amorphous InGaZnO4 (cooled at 3 K/ps), O atom (neighbours Ga at 1.79 Å (which has 3 O), In at 2.14 Å (5 O), In at 2.25 Å (6 O); 1.99 Å from the defect) at an O vacancy (charge +2; the missing O was bonded to 1 In and 2 Ga; nearest metals Ga at 2.2 Å, In at 2.5 Å, Ga at 2.7 Å, Ga at 3.2 Å and In at 3.7 Å)
functional: LAK on r2SCAN geometries
remark: such values missed their lab check; a learned potential made the glass; includes a lasting rearrangement of the glass
quadrupole coupling C_Q of ¹⁷O: 5.40 MHz
field-gradient asymmetry η: 0.40